First-principles data

With rev-vdW-DF2, we obtain for the reaction Rh(acac)(cod)* → Rh(acac)* + cod* on Rh(100) (acac: acetylacetonate, cod: 1,5-cyclooctadiene) (remark: this method missed its lab check; only an estimate, as no saddle converged) a reaction barrier measured from the adsorbed reactant of 1.93 eV and a TS energy vs. gas-phase reactant of -1.34 eV.
Calculations on the reaction Ni(CH2CHCH2)(Cp)* → Ni(Cp)* + CH2CHCH2* on Ni/Si-terminated NiSi(111) precovered with 1.9 (Cp) per nm² (simulation cell of 1.54 nm² in the surface plane) with rev-vdW-DF2 (remark: this method missed its lab check on clean surfaces' barriers; DFT didn't follow the whole path) yield a reaction barrier measured from the adsorbed reactant of 0.30 eV and a TS energy vs. gas-phase reactant of -1.68 eV.
Calculations on the reaction Cu(hfac)(cod)* → Cu(hfac)* + cod* on Al-terminated θ-CuAl2(001) precovered with 1.6 CH3CH(CH2)CH3 per nm² (1.83 nm² cell, cod: 1,5-cyclooctadiene, hfac: hexafluoroacetylacetonate) with optB88-vdW//rev-vdW-DF2 (remark: the same calculation in rev-vdW-DF2 missed its lab check on clean surfaces' barriers; the surface itself rearranges; an adsorbed state may be short-lived; it may split as it lands; the layer has a lower arrangement that the search missed; the saddle has no imaginary mode on a rigid slab; the layer rearranges into a lower form than its reference; further bonds break past the saddle) yield a reaction barrier measured from the adsorbed reactant of 1.07 eV.
With rev-vdW-DF2, we obtain for the reaction CH2C(CH)O* → CH2C(C)O* + H* on Al/Ru-terminated RuAl(110) (remark: this method missed its lab check) a reaction barrier measured from the adsorbed reactant of 0.74 eV.